DFT results

## AlGaS₂Te in Cc, no. 9
r2SCAN meta-GGA results
ΔE vs. Pmm2 order: 0.130 meV per atom

## Zn₃HgSe₄ in Pmm2, no. 25, Pm atomic arrangement
PBE0 results
remark: doubtful: it includes the strain energy of another functional's geometry
ΔE vs. Pmm2 order: 0.034 meV per atom

## Mo₃VS₈ in Cmcm, no. 63
HSE06 hybrid DFT results
remark: doubtful: it includes the strain energy of another functional's geometry
ΔE vs. Pmm2 order: 6.231 meV per atom

## Al₂In₂NPAs₂ in Aem2, no. 39
HSE06 hybrid DFT results
remark: doubtful: it includes the strain energy of another functional's geometry
ΔE vs. Pmm2 order: -45.34 meV per atom

## MoCu₃RuNi₃ in Aem2, no. 39
HSE06 hybrid DFT results
remark: doubtful: it includes the strain energy of another functional's geometry
ΔE vs. Pmm2 order: -63.05 meV per atom

## MoSi₃C₄ in Fmm2, no. 42, Aem2 atomic arrangement
RPA@PBEsol results
remark: doubtful: it includes the strain energy of another functional's geometry
ΔE vs. Pmm2 order: 85.92 meV per atom

## MgZnHg2SeTe3 in Pm
r2SCAN meta-GGA results
ΔE vs. Pmm2 order: -4.890 meV per atom